Computed values

| compound | system | functional | remark | quadrupolar coupling C_Q(²H) [MHz] | η (EFG) |
|---|---|---|---|---|---|
| amorphous InGaZnO$_4$ with a low mass density of 4.75 g cm⁻³ | H atom (of a hydroxyl; nearest O at 0.980 and 2.08 Å; its O has In at 2.22 Å (which has 5 O), In at 2.27 Å (5 O), In at 2.33 Å (5 O)) at an O vacancy holding two H (charge +2; as one H on metal and a hydroxyl; the missing O was bonded to 2 In, 1 Ga and 1 Zn; nearest metals Ga at 1.9 Å, In at 2.2 Å, In at 2.6 Å, Zn at 2.6 Å and Zn at 3.5 Å) | r2SCAN meta-GGA | such values missed their lab check, which had only other elements; a learned potential made the glass | 0.256 | 0.07 |